Calculated properties

At the r2SCAN level, a neutral Ba_Au center in tetragonal Ba5AuAg4 intermetallic [P4/mmm, tetragonal] (40 atoms per supercell) shows a mean outward shift of the defect site's first shell of neighbours of 0.238 Å and a largest shift of a host atom of 0.285 Å.
According to r2SCAN, a neutral In vacancy (site 4 of 8) in Au5In8Sb2 [Cm] (45-atom cell) (remark: doubtful: the result may have an error that comes from the set-up or the analysis) has a mean outward shift of the defect site's first shell of neighbours of -0.057 Å.